Computed values

| formula | method | remark | ZPVE correction to the penetration barrier from the adsorption site [eV] |
|---|---|---|---|
| one O atom on free-standing graphene with a Stone-Thrower-Wales defect | r2SCAN+rVV10 | bonds of the sheet break open; only between two bound sites, not for getting free | 0.00 |